amorphous SiO2 with 4.1 F per nm², etch step (*O)2SiF2 + FNO(g) → (*O)SiF3 + *ONO (FNO breaking the Si-O back bond; once the site has reacted with 1 HF), at the Si that starts bonded to F at 1.56, F at 1.57, O at 1.60 and O at 1.60 Å, whose 1.60 Å bond breaks, 1.45 nm² cell
functional: r2SCAN+rVV10
remark: one patch of a glass that a learned potential made; one site of one small amorphous model; the surface is metastable, as it has a lower form
zero-point energy correction to the barrier relative to the adsorbed reactant: 0.01 eV
ZPE correction to the transition-state energy relative to the separated reactants: 0.04 eV
change in zero-point energy upon adsorption, before reaction: 0.03 eV
zero-point energy correction to the reaction energy relative to the separated reactants: 0.04 eV

β-Si3N4(0001) with 6.0 NH2 and 6.0 NH per nm², reaction N-H* + Al(OMe)3 → N-Al(OMe)2* + MeOH (first ligand exchange), 1.50 nm² cell
functional: r2SCAN+rVV10
ZPE correction to the activation energy relative to the adsorbed state: -0.08 eV
zero-point energy correction to the transition-state energy relative to the separated reactants: -0.09 eV
ZPE contribution to the adsorption energy of the intact reactant: -0.01 eV
zero-point vibrational energy (ZPVE) correction to the energy of reaction, from separated reactants to separated products: -0.04 eV